r2SCAN-L run on cubic intermetallic MnAl in No. 221, Cr on the Al site, sublattice concentration 1/16 finished: DOS near E_F (about ±0.4 eV) = 0.785 states/eV per atom, spin polarisation near the Fermi level = -11.87 %, net spin magnetic moment per cell = 45.82 μB, maximum local spin moment = 3.054 μB
r2SCAN+SOC run on tetragonal intermetallic Ba2Mg4InGa3 in No. 115 finished: DOS near E_F (about ±0.4 eV) = 0.591 states/eV per atom
DD-RSH-CAM run on PbSiO3 in P2/c, neutral Pb vacancy (site 1 of 3), 60-atom cell finished: theoretical largest E_g near the Fermi energy = 2.975 eV, theoretical occupied-unoccupied gap = 2.139 eV
r²SCAN run on trigonal cesium tin antimonide CsSnSb in No. 156, Bi on the Sb site, sublattice concentration 1/9 finished: a-axis lattice constant = 4.556 Å, unit cell dimension c = 7.035 Å, average distance from the dopant site to its 3 nearest neighbors = 3.018 Å, change in cell volume per atom = 0.506 %
r2SCAN+D3(BJ) run on tetragonal ordered Ba0.25Sr0.75S in No. 123 finished: E_form = -2.5 eV atom⁻¹
HSE run on tetragonal gallium antimonide GaSb in No. 136, (001) surface plane, d_slab = 8.7 Å finished: theoretical lowest direct band-gap energy E_dir = 1.283 eV; vs measured: bulk GaSb (zincblende, F-43m): band gap 0.67 eV (300 K)
r²SCAN run on tetragonal potassium scandium telluride KScTe4 in No. 125 finished: K_0 = 31 GPa
r2SCAN+SOC run on monoclinic intermetallic Ba2Sr8Mg in No. 12, (110) surface plane, d_slab = 12.1 Å finished: DOS near E_F (about ±0.2 eV) = 1.468 states/eV per atom
GGA-PBEsol run on triclinic silver manganese indium telluride AgMnInTe3 in No. 1, neutral antisite Ag on the Mn sublattice, 36-atom simulation cell (remark: doubtful: the moment doesn't fit the electron count, so bands are partly filled on this k-mesh) finished: theoretical largest E_g near the Fermi energy = 0.411 eV, theoretical occupied-unoccupied gap = 0.000 eV
SCAN+rVV10 run on monoclinic CsTaSBr4 in No. 5, (100) surface plane, d_slab = 5.6 Å finished: electron affinity (EA) = 4.5 eV
GGA-PBEsol run on trigonal intermetallic Ag5Al in No. 164 finished: E_form = 0.0 eV atom⁻¹
GGA-PBEsol run on tetragonal strontium telluride SrTe3 in No. 113, (100) surface plane, d_slab = 3.9 Å finished: electron affinity (EA) = 3.8 eV
LDA run on tetragonal ordered Cd0.75Zn0.25S in No. 115, Hg on the Cd site (site 2 of 2), sublattice concentration 1/12 (remark: doubtful: it includes the strain energy of another functional's geometry) finished: ΔE_sub = 0.6 eV
r²SCAN run on tetragonal intermetallic Sc2VNi9 in No. 123, W on the vanadium site, sublattice concentration 1/4 finished: DOS near E_F (about ±0.4 eV) = 0.602 states/eV per atom
PET-MAD-S 1.6 (machine-learned potential) run on rhombohedral titanium tungsten niobium carbide Ti2WNb2C5 in No. 160, Sn on the Nb site (site 2 of 2), sublattice concentration 1/8 finished: ΔE_sub = 4.8 eV
r²SCAN run on Ag7Cu in P4/mmm, neutral Ag vacancy (site 2 of 4), 32-atom cell finished: DOS near E_F (about ±0.4 eV) = 0.269 states/eV per atom